DFT results

According to PBEsol, monoclinic Ca₆S₅Se (C2/m) has a hole mass (harmonic mean over directions) of 0.458 m_e, a shear modulus (Hill average) of 40.61 GPa, a Young's modulus (Hill average) of 99.31 GPa, a Poisson's ratio (Hill average) of 0.223 and a longitudinal speed of sound in a polycrystal of 6.257 km/s.
At the PBEsol level, monoclinic Tl₂PbI₃Cl (Cm) shows a hole mass (harmonic mean over directions) of 1.030 m_e, a shear modulus (Hill average) of 3.03 GPa, a Young's modulus (Hill average) of 8.29 GPa, a highest zone-centre vibration of the computed cell of 150.9 cm⁻¹, a Poisson's ratio (Hill average) of 0.370 and a longitudinal speed of sound in a polycrystal of 1.582 km/s.
At the PBEsol level, Ca3GeO5 (P-43m) shows a hole mass (harmonic mean over directions) of 2.021 m_e, a shear modulus (Hill average) of 31.59 GPa, a Young's modulus (Hill average) of 85.98 GPa, an elastic constant C11 of 126.7 GPa and an elastic constant C12 of 91.13 GPa.
At the N12 level, tetragonal Bi₂VSbO₈ (I-4) shows a hole mass (harmonic mean over directions) of 1.323 m_e.
At the r2SCAN+D3(BJ) level, LiMgP (R-3m) shows a hole mass (harmonic mean over directions) of 0.467 m_e.
At the PBEsol level, orthorhombic Cu₂SiS₂Te (Imm2) shows a hole mass (harmonic mean over directions) of 0.292 m_e, a shear modulus (Hill average) of 34.43 GPa, a Young's modulus (Hill average) of 90.33 GPa, a Poisson's ratio (Hill average) of 0.312 and a longitudinal speed of sound in a polycrystal of 5.071 km/s.
According to TM, triclinic As₂SnSe₅ (P1) has a hole mass (harmonic mean over directions) of 1.051 m_e.
According to TM, monoclinic ordered Ba₀.₂Ca₀.₈Te (C2/m) has a hole mass (harmonic mean over directions) of 0.351 m_e.
At the mTASK level, rhombohedral yttrium indium oxide YInO₃ (R3c) (remark: doubtful) shows a hole mass (harmonic mean over directions) of 1.993 m_e.
According to r2SCAN, La7GaO12 (P1) has a hole mass (harmonic mean over directions) of 5.570 m_e, a shear modulus (Hill average) of 40.50 GPa, a Young's modulus (Hill average) of 107.5 GPa, a highest zone-centre vibration of the computed cell of 583.8 cm⁻¹, a Poisson's ratio (Hill average) of 0.327 and a longitudinal speed of sound in a polycrystal of 4.973 km/s.
According to mBEEF, monoclinic HgIn₂Te₃Se (Cm) has a hole mass (harmonic mean over directions) of 0.255 m_e and an energy of mixing from HgIn2Se4 and HgIn2Te4 in the P-42m structure of 5.979 meV/atom.
At the PBEsol level, KIn3Br4 (Cmmm) (remark: doubtful) shows a hole mass (harmonic mean over directions) of 0.235 m_e.
According to r2SCAN+D3(BJ)-ATM, monoclinic N₄S₅ (P2₁) (remark: doubtful) has a hole mass (harmonic mean over directions) of 2.195 m_e.
According to SCAN, tetragonal Cd₂GeS₄ (I-4) has a hole mass (harmonic mean over directions) of 1.189 m_e.
At the SCAN+rVV10 level, tetragonal Ba₄H₄At₃Cl (I4mm) shows a hole mass (harmonic mean over directions) of 0.721 m_e and an energy of mixing from BaHAt and BaHCl in the P4/nmm structure of 28.20 meV/atom.
According to HSE06, rhombohedral TlNO₃ (R3m) (remark: doubtful) has a hole mass (harmonic mean over directions) of 3.885 m_e.
According to r2SCAN+rVV10, tetragonal lanthanum iron aluminum oxide La₂FeAlO₆ (I4/m) (remark: not the ground state) has a hole mass (harmonic mean over directions) of 1.539 m_e and a largest spin moment on one atom of 4.034 μB.
At the r2SCAN level, rhombohedral CuCNTe (R3m) shows a hole mass (harmonic mean over directions) of 0.348 m_e, a shear modulus (Hill average) of 14.17 GPa, a Young's modulus (Hill average) of 38.01 GPa, an elastic constant C11 of 50.37 GPa and an elastic constant C12 of 25.41 GPa.
According to AM05, monoclinic Cs₄Sn₄Br₅Cl₇ (Pm) has a hole mass (harmonic mean over directions) of 1.560 m_e.
At the PBEsol level, RbVOBrCl3 (P1) (remark: doubtful) shows a hole mass (harmonic mean over directions) of 2.476 m_e.
At the PBEsol level, rhombohedral KB₂SbO₆ (R-3) (remark: doubtful) shows a hole mass (harmonic mean over directions) of 3.234 m_e.
According to PBEsol, tetragonal potassium gallium sulfide KGaS₂ (I4/mcm) has a hole mass (harmonic mean over directions) of 0.909 m_e, a shear modulus (Hill average) of 19.04 GPa, a Young's modulus (Hill average) of 47.20 GPa, an elastic constant C11 of 52.25 GPa and an elastic constant C12 of 14.63 GPa.
At the r2SCAN level, trigonal AlAgSeS (P3m1) shows a hole mass (harmonic mean over directions) of 0.680 m_e.
According to PBEsol+U, monoclinic H₄CrO₂Br₂ (C2/m) (remark: doubtful) has a hole mass (harmonic mean over directions) of 1.620 m_e.
At the WC level, Cs2Li2SSe (P4mm) shows a hole mass (harmonic mean over directions) of 1.015 m_e.
According to r2SCAN, monoclinic ZrPtS₂Se₂ (C2/m) has a hole mass (harmonic mean over directions) of 0.303 m_e.
At the HSE06 level, orthorhombic Cs₄Ag₂CuAuTe₄ (Imm2) shows a hole mass (harmonic mean over directions) of 0.180 m_e and an energy of mixing from Cs2AgAuTe2 and Cs2AgCuTe2 in the P-6m2 structure of -3.072 meV/atom.
At the r2SCAN level, tetragonal cesium rubidium lithium sulfide CsRbLi₂S₂ (P4mm) shows a hole mass (harmonic mean over directions) of 1.179 m_e.
At the r2SCAN level, Ba2CaS3 (Immm) shows a hole mass (harmonic mean over directions) of 0.619 m_e.
At the SCAN+rVV10 level, rhombohedral silver sodium tin fluoride AgNaSn₂F₆ (R3) shows a hole mass (harmonic mean over directions) of 2.239 m_e.
At the LAK level, monoclinic Cd₄SnSiO₈ (P2/m) (remark: doubtful) shows a hole mass (harmonic mean over directions) of 4.979 m_e.
At the r2SCAN+SOC level, trigonal cesium calcium lanthanum iodide CsCaLaI₆ (P312) (remark: doubtful) shows a hole mass (harmonic mean over directions) of 1.035 m_e.